Simulation summary

We ran rev-vdW-DF2 on the band of the O-H stretch of hydrogen-bonded OH bonded to Si (the 3rd highest in wavenumber of 3 such; one mode per cell) at the reacting site before the step O-H* + (O)2Hf(NEtMe)2* → (O)3Hf(NEtMe)* + HNEtMe (earlier: Hf(NEtMe)4 binds at O-H and loses NEtMe as HNEtMe, then the grafted group loses NEtMe as HNEtMe to another O-H) on amorphous SiO$_2$ surface with 4.1 OH groups per nm² (1.5 nm² surface cell) (remark: such values missed their lab check in r2SCAN+rVV10; one small patch, and a learned potential made the glass) and found that its harmonic frequency ω is 3278 1/cm.